Calculated properties

- breaking of the Si-N bond in a cluster model of SiCN, SiF$_3$-NHSi(CH$_3$)$_3$, on reaction with H$_3$PO$_4$ in the aqueous phase, 3 further explicit waters, etchant at 1 mol/L, an alternative to the lowest path found, associative path: LC-ωPBE-D3(BJ)/SMD//B3LYP-D4 (remark: this method missed its lab check; rough, as a constrained structure stands in for a saddle; ωB97M-V's Si-N barriers are far below those from measured etch rates) ΔG‡ at 25 °C (maximum rise in G from the reactants or any prior minimum) 70.2 kJ mol⁻¹
- bond-breaking attack by aqueous H$_2$O$_2$, whose O–O bond stays intact, on the Hf–O bond of the Hf-silicate model cluster Hf(OSiH$_3$)$_2$(OH)–OSiH$_3$, 3 further explicit waters, etchant at 1 mol/L, a path on which the metal first binds the new group: r²SCAN-D4/SMD//B3LYP-D4 (remark: this method missed its lab check; the metal has fewer neighbors than in many solids, so may react far more easily than its film; the metal may hold too few waters; ωB97M-V's barriers on metals are below measured ones; forms with a further bridge, which can be much lower, were left out) ΔG‡ at 25 °C (maximum rise in G from the reactants or any prior minimum) 50.4 kJ mol⁻¹, log10 of the reaction rate per bond in 1/s from the Eyring equation at 25 °C with 1 M etchant 4.0
- Si–N bond-breaking reaction between H$_2$PO$_4$⁻ and a cluster mimicking silicon nitride (Si(NH$_2$)(OH)$_2$-NHSiH$_3$) under aqueous conditions, 3 further explicit waters, etchant at 1 mol/L, an alternative to the lowest path found, associative path: LC-ωPBE-D3(BJ)/SMD//B3LYP-D4 (remark: this method missed its lab check; ωB97M-V's Si-N barriers are far below those from measured etch rates) ΔG‡ at 25 °C (maximum rise in G from the reactants or any prior minimum) 41.2 kJ mol⁻¹
- the aqueous cleavage of the Si-O bond of SiH(OSiH3)2-OSiH3 (a cluster model of hydrogen silsesquioxane) by HF2⁻, 3 further explicit waters, etchant at 1 mol/L, a second alternative to the lowest path found, associative path: r²SCAN-D4/SMD//B3LYP-D4 (remark: this method missed its lab check; rough, as a constrained structure stands in for a saddle) ΔG‡ at 25 °C (maximum rise in G from the reactants or any prior minimum) 53.7 kJ mol⁻¹
- attack of the F⁻ ion on Si(SiH$_3$)$_3$–Br (a cluster mimicking halogen-etched silicon) with Si–Br bond cleavage under aqueous conditions, 2 further explicit waters, etchant at 1 mol/L, associative path: ωB97M-V/C-PCM//B3LYP-D4 (remark: this method missed its lab check; rough, as its top isn't a saddle) ΔG‡ at 25 °C (maximum rise in G from the reactants or any prior minimum) 29.2 kJ mol⁻¹, log10 of the reaction rate per bond in 1/s from the Eyring equation at 25 °C with 1 M etchant 7.7
- NH$_3$-promoted hydrolytic Si-H bond rupture in the SiH(GeH$_3$)$_2$-H cluster of SiGe in water, 3 further explicit waters, etchant at 1 mol/L, associative path: ωB97M-V/C-PCM//B3LYP-D4 (remark: this method missed its lab check; rough, as its top isn't a saddle) ΔG‡ at 25 °C (maximum rise in G from the reactants or any prior minimum) 110.0 kJ mol⁻¹, log10 of the reaction rate per bond in 1/s from the Eyring equation at 25 °C with 1 M etchant -6.5
- breaking of the Si-O bond in a cluster model of SiO$_2$, Si(OH)$_2$F-OSi(OH)$_3$, on reaction with H$_3$PO$_4$ in the aqueous phase, 4 further explicit waters, etchant at 1 mol/L, associative path: LC-ωPBE-D3(BJ)/SMD//B3LYP-D4 (remark: this method missed its lab check) ΔG‡ at 25 °C (maximum rise in G from the reactants or any prior minimum) 58.9 kJ mol⁻¹, log10 of the reaction rate per bond in 1/s from the Eyring equation at 25 °C with 1 M etchant 2.5
- cleavage of the V–O bond by aqueous HF$_2$⁻ in the VO(OH)$_2$-OVO(OH)$_2$ cluster model of V$_2$O$_5$, 3 further explicit waters, etchant at 1 mol/L, a path on which the metal first binds the new group: ωB97M-V/C-PCM//B3LYP-D4 (remark: this method missed its lab check; the metal has fewer neighbors than in many solids, so may react far more easily than its film; the metal may hold too few waters; ωB97M-V's barriers on metals are below measured ones; forms with a further bridge, which can be much lower, were left out) ΔG‡ at 25 °C (maximum rise in G from the reactants or any prior minimum) 31.9 kJ mol⁻¹, log10 of the reaction rate per bond in 1/s from the Eyring equation at 25 °C with 1 M etchant 7.2
- Ge–Si bond cleavage in GeH$_2$(SiH$_3$)-SiH$_3$ (a cluster model of SiGe) by F⁻ in aqueous solution, no further explicit waters, etchant at 1 mol/L, direct path with no adduct: PBE0-D3(BJ)/SMD//B3LYP-D4 (remark: this method missed its lab check; rough, as its top isn't a saddle; with so few waters the barrier may be far off; ωB97M-V's barriers for Ge and SiGe are far above those from measured etch rates) ΔG‡ at 25 °C (maximum rise in G from the reactants or any prior minimum) 104.0 kJ mol⁻¹, log10 of the reaction rate per bond in 1/s from the Eyring equation at 25 °C with 1 M etchant -5.4
- aqueous cleavage of the Si-H bond of Si(OH)3-H by F⁻ with NH4⁺, 3 further explicit waters, etchant at 1 mol/L, its parts already together, associative path: r²SCAN-D4/SMD//B3LYP-D4 (remark: this method missed its lab check) ΔG‡ at 25 °C (maximum rise in G from the reactants or any prior minimum) 55.7 kJ mol⁻¹, log₁₀(k$_{TST}$/s⁻¹) per bond (25 °C, [preassociated etchant] = 1 M) 3.0
- Si–Ge bond oxidation by aqueous H$_2$O$_2$/HCl in the Si(OH)$_3$-GeH$_3$ cluster model of SiGe, 3 further explicit waters, etchant at 1 mol/L, its parts already together, multistep oxidation: r²SCAN-D4/SMD//B3LYP-D4 (remark: this method missed its lab check; ωB97M-V's barriers for Ge and SiGe are far above those from measured etch rates) ΔG‡ at 25 °C (maximum rise in G from the reactants or any prior minimum) 50.9 kJ mol⁻¹, log₁₀(k$_{TST}$/s⁻¹) per bond (25 °C, [preassociated etchant] = 1 M) 3.9
- the aqueous cleavage of the Si-H bond of Si(SiH3)3-H (a cluster model of silicon) by HF2⁻, 6 further explicit waters, etchant at 1 mol/L, an alternative to the lowest path found, direct path with no adduct: PBE0-D3(BJ)/SMD//B3LYP-D4 (remark: this method missed its lab check) ΔG‡ at 25 °C (maximum rise in G from the reactants or any prior minimum) 104.3 kJ mol⁻¹